HSE06 predicts that N on O's site in amorphous In-Ga-Zn oxide (In:Ga:Zn = 3:2:1) (at an O site originally bonded to Ga at 1.97 Å, In at 2.12 Å, In at 2.19 Å, In at 2.22 Å) (remark: a learned potential made the glass; not checked against measurements, and a related check on crystals missed; the RPA puts such levels lower in energy; one site in one model) has a trap depth E_c − E_t (−/+) of 0.84 eV.